{"formula": "S", "sg": "P3221", "case": "+4.5% biaxial strain in the (11-20) plane", "xc": "rev-vdW-DF2", "remark": "doubtful: it relaxed to a cell whose proportions differ from the given one's by over 8%", "mean electron mass [electron masses]": 0.52}
{"formula": "GeSi5", "sg": "P-3m1, #164", "case": "ε_[0001] = -1%, uniaxial", "xc": "r2SCAN", "mean electron mass [electron masses]": 0.28}
{"formula": "COSe", "sg": "R3m, #160", "case": "keeping the COS lattice", "xc": "rVV10", "remark": "doubtful", "mean electron mass [electron masses]": 1.18}
{"formula": "α-KrF2", "sg": "I4/mmm", "case": "at 2 GPa", "xc": "r2SCAN+D3(BJ)", "mean electron mass [electron masses]": 0.99}